{"formula": "Mo(110) with one Mo atom 4.4 Å below the surface replaced by F", "case": "F relaxes off the site", "xc": "rev-vdW-DF2", "z(F) − z(top atoms of clean surface) [Å]": -4.41, "F off-centering distance [Å]": 1.07, "shortest F–Mo distance [Å]": 2.20, "Bader charge on F [e]": -0.78, "max. host atom displacement [Å]": 0.12}
{"formula": "the reaction Mo(N(CH3)2)4* → Mo(N(CH3)2)3* + N(CH3)2* on Si-terminated tetragonal MoSi2(112) precovered with 15.7 Si per nm²", "case": "1.65 nm² cell", "xc": "harmonic transition-state theory on rev-vdW-DF2", "remark": "this method missed its lab check on clean surfaces' barriers; the barrier may be too high, as the path starts above the reactants' lowest state; the search may have missed a lower arrangement of the layer; the layer is metastable", "log10 of the reactive sticking probability at 300 °C": 0.0}
{"formula": "H₃PO₄-assisted hydrolysis of the Si–N bond in the silicon oxynitride cluster model Si(NHSiH₃)(OSiH₃)(OH)-NHSiH₃ in aqueous solution", "case": "3 further explicit waters, etchant at 1 mol/L, associative path", "xc": "LC-ωPBE-D3(BJ)/SMD//B3LYP-D4", "remark": "this method missed its lab check; in ωB97M-V/SMD it lies below a neighboring minimum, so is no barrier from that side", "ΔG(separated reactants → TS2) at 25 °C (H transfer) [kJ mol⁻¹]": 30.1}
{"formula": "ordered Hf₀.₅Zr₀.₅O₂", "sg": "Pc", "case": "N substituting for O neighboring an O vacancy defect, polar orthorhombic phase, Hf and Zr in alternate (001) planes, charge +3, at a 3-fold site of O, C1 symmetry, local vibrational mode: the only one, mainly a stretch of O-N", "xc": "RPBE at r²SCAN's lattice", "remark": "its lab check passed, but had no case like this; may lie within the host's longitudinal optical band", "harmonic frequency ω [cm^-1]": 815}
{"formula": "clean monoclinic HfO₂(001) slab", "case": "C atom (in C5H7O2; bonded to 3 H and C; one of 2 alike) of reacted acetylacetone (enol) (split into C5H7O2 (on Hf) and H (on O)), coverage 0.95 per nm²", "xc": "r²SCAN ΔSCF on r²SCAN+rVV10 geometries", "remark": "not checked against measurements; the surface is metastable, as it has a lower form; other products may be lower", "C 1s chemical shift ΔE_b against C with 3 H and one C as neighbours (the heavy one at 1.50 Å) in acetylacetone vapour [eV]": 0.08, "initial-state part of the C 1s shift (relative to C bonded to 3 H and C in gaseous Hacac, 1.50 Å from its heavy neighbour) [eV]": 1.21, "final-state (screening) part of the C 1s shift (relative to C bonded to 3 H and C in gaseous Hacac, 1.50 Å from its heavy neighbour) [eV]": -1.13}
{"formula": "F-43m SiGe containing 7.3×10²⁰ cm⁻³ of Bi_Si defects (3.12% of Si sites)", "case": "ordered alloy, periodic array of neutral dopants, at the undoped r2SCAN lattice, no spin-orbit coupling", "xc": "TASK on r²SCAN geometries", "remark": "not checked against measurements", "free-electron-to-donor ratio n/N_D": 1}
{"formula": "amorphous indium gallium zinc oxide with an atomic ratio of In:Ga:Zn = 1:3:2", "case": "In atom (neighbours O at 2.09, 2.10, 2.16, 2.19 and 2.23 Å; nearest metal Ga at 3.16 Å; 2.49 Å from the defect) at an O vacancy (charge +1; the missing O was bonded to 3 In and 1 Ga; nearest metals Ga at 1.8 Å, In at 2.4 Å, In at 2.5 Å, In at 2.6 Å and Zn at 3.0 Å)", "xc": "LAK on r²SCAN geometries", "remark": "a learned potential made the glass; this form is never the stable one in HSE06", "s-channel spin population in the atom's projector augmented-wave sphere [electrons]": 0.002, "n_p↑ − n_p↓ within the atomic PAW sphere [electrons]": 0.000, "l = 2 spin population in the atom's PAW augmentation sphere [electrons]": 0.002}
{"formula": "amorphous indium gallium zinc oxide with an atomic ratio of In:Ga:Zn = 4:1:1", "case": "O atom (neighbours Ga at 1.84 Å (which has 4 O), Ga at 1.97 Å (4 O), In at 2.15 Å (5 O), Zn at 2.43 Å (4 O); 2.61 Å from the defect) at interstitial H (charge 0; as H on metal; nearest metals Zn at 1.8 Å, Zn at 2.3 Å, Zn at 2.3 Å, Ga at 2.3 Å and Ga at 2.5 Å)", "xc": "LAK on r²SCAN geometries", "remark": "a learned potential made the glass; the structure isn't a minimum in HSE06; this form is never the stable one in HSE06", "s-channel spin population in the atom's projector augmented-wave sphere [electrons]": 0.003, "n_p↑ − n_p↓ within the atomic PAW sphere [electrons]": 0.050}
{"formula": "gaseous TaCl4(NMe2)", "case": "name: tetrachloro(dimethylamido)tantalum", "xc": "ωB97M-V//ωB97X-D3(BJ)", "contribution of nitrogen 2p atomic orbitals to the molecular orbital that loses an electron on vertical ionization [%]": 53, "contribution of chlorine 3p atomic orbitals to the molecular orbital that loses an electron on vertical ionization [%]": 21, "contribution of hydrogen 1s atomic orbitals to the molecular orbital that loses an electron on vertical ionization [%]": 13, "contribution of tantalum 5d atomic orbitals to the molecular orbital that loses an electron on vertical ionization [%]": 7, "contribution of carbon 2p atomic orbitals to the molecular orbital that loses an electron on vertical ionization [%]": 5, "root-mean-square radius of the orbital emptied on vertical ionisation [Å]": 2.0}
{"formula": "manganese on the Ni sublattice at the Σ3 (111)[1-10] symmetric tilt grain boundary in NiAl with the CsCl structure", "case": "1.76 solute atoms per nm²", "xc": "DFT-LDA", "μ(Mn solute) [μ_B]": 1.88}
{"formula": "ferroelectric orthorhombic (Pca2_1) Hf₀.₅Zr₀.₅O₂(111) sandwiched between short-circuited Cu(111) electrodes", "case": "6 cation planes thick, ordered alloy, fcc Cu strained to fit the film, abrupt single-domain model, polarization counted from cubic fluorite", "xc": "RPBE on r²SCAN+rVV10 geometries", "remark": "the same calculation in r2SCAN+rVV10 missed its lab check; the electrode is strained by up to 5.7%; includes any change in the interface's bonding", "switching-induced shift of the electron injection barrier (P away from minus toward the electrode) [eV]": 0.11}
{"formula": "Ti₃SiC₂", "sg": "P6₃/mmc", "case": "Co substituting for Si", "xc": "r2SCAN meta-GGA", "Bader charge on Co [e]": -0.92, "magnetic moment on the Co atom [μ_B]": 1.19, "relaxation volume [Å^3]": 3.4, "shortest cobalt-silicon distance [Å]": 2.37, "shortest cobalt-titanium distance [Å]": 2.62}
{"formula": "w-AlN:Y with Y at 33.3% of cation sites", "case": "(0001) film at +3% biaxial strain, one quasi-random Al32Y16N48 cell", "xc": "r²SCAN+rVV10", "cell volume per cation [Å^3]": 25.74, "c/a lattice parameter ratio": 1.452, "mean wurtzite internal parameter u": 0.4080, "average biaxial film stress σ_f (compressive negative) [GPa]": 7.3}
{"formula": "polar orthorhombic (Pca21) HfO2 with Ce on 6.25% of the cation sites", "case": "(111) film at -2% biaxial strain, one quasi-random Hf30Ce2O64 cell", "xc": "DFT (PBEsol)", "remark": "not checked against measurements", "average clamped static dielectric constant": 22.6, "ε_zz^S (static, z along the film normal)": 24.1, "mean high-frequency relative permittivity": 5.33, "ε_11^S (static, a = long axis)": 20.0, "static dielectric constant along b at fixed strain": 24.4, "static k value along the polar c axis at fixed strain": 23.3}
{"formula": "gas-phase dissociative ionization e⁻ + Ir(EtCp)(C2H4)2 → Ir(C2H4)2 + EtCp⁺ + 2 e⁻", "xc": "B2GP-PLYP-D3(BJ)//ωB97X-D3(BJ)", "remark": "not checked against measurements; a ground state's spin is unsure", "thermochemical onset at 0 K [eV]": 11.91}
{"formula": "substitutional S on Al sites at the θ-CuAl₂ (101)[010] symmetric tilt boundary", "case": "1.08 solute atoms per nm²", "xc": "RPBE", "remark": "not checked against measurements; a lower structure of the clean boundary exists", "segregation energy at the most favourable site relative to the corresponding bulk CuAl₂ site, negative if bound [eV]": -0.50}